First-principles data

r²SCAN+rVV10 with independent particles and HSE06's gap gives triclinic Li2Br3O2(ClO2) (P1) (gap: HSE06, wavelength: 589, thickness: 500) a high-frequency dielectric constant ε_∞ in the independent-particle approximation of 3.42.
r²SCAN+rVV10 predicts that hexagonal KZr2Te3 (P-6m2) (remark: the magnetic order is undecided) has a largest local moment of 0.19 Bohr magnetons, a μ_0M of 0.04 T, a Fermi-level spin polarization magnitude of 46 % and an energetic preference for ferromagnetism over the lowest-lying alternative ordering of 0.0 meV per magnetic atom.
r²SCAN+rVV10 predicts that rhombohedral Pb3Bi2Se6 (R-3m) (remark: without LO-TO splitting) has a highest Γ-point phonon frequency of 171 1/cm.
GGA-PBEsol gives Mg2AuAl3 (P63/mmc) a net spin moment of 0.00 Bohr magnetons per atom.
GGA-PBEsol predicts that K4HgC16 (P-3m1) has a ΔE_f of -0.05 eV atom⁻¹.
r²SCAN gives orthorhombic AgZn (Pnma) a density of 9.23 g cm⁻³, a decomposition energy ΔE_d (compound minus competing phases) of 17 meV atom⁻¹, a cohesive energy E_c of 2.20 eV atom⁻¹ and an electronic DOS g(E_F) of 0.28 per eV per atom.
r²SCAN predicts that orthorhombic potassium tetrasilicate (P2_12_12_1) has an ε_∞ of 2.42, a lowest optic-mode frequency ω_opt,min of 50 1/cm, a top of the phonon spectrum at Γ with the LO–TO correction applied of 1171 1/cm and a polar coupling factor 1/ε(∞) − 1/ε(0) of 0.270.
r²SCAN gives ZrTiNi2P2 (P21/m) an atomic volume of 13.2 Å³/atom.